crystal & space group & case & functional & result \\
\hline
NaLuTe₂ & Fd3̄m & - & r2SCAN meta-GGA & formation enthalpy -1.49 eV per atom \\
LiAlAs₂O₇ & C2 & - & r2SCAN meta-GGA & average volume per atom 10.8 Å³/atom \\
HoCuP₂ & P4/nmm & - & r2SCAN meta-GGA & D_calc 7.27 g cm⁻³; energy above the lowest-energy combination of other phases 26 meV/atom; N(E_F) 0.21 per eV per atom \\
Tl₂BeSiO₄ & R3 & - & HSE06 hybrid DFT & calculated bandgap 3.85 eV \\
Si: the Si(001) surface with 1 N, 2 O and 2 H added, structure 7cbcbe & - & - & PBEsol & energy relative to the initial configuration -0.78 eV \\
Cu with 0.23% Zr, 30 nm grains and Σ5(100) twist boundaries & - & - & PBE activation and segregation energies in a Korhonen-type stress, solute and void model & base-10 logarithm of the lifetime in hours 2.93 \\
Pt₂B₂N & I4/mmm & (100) slab & GGA-PBE & E_surf 1.14 J m⁻² \\
F–Si–CH₂–Si(O)(O)–CN dimer under +1% strain & - & - & r²SCAN ΔSCF with a full core hole & core-level shift (CLS) of O 1s -0.58 eV; right-atom Si 2p BE shift 2.93 eV \\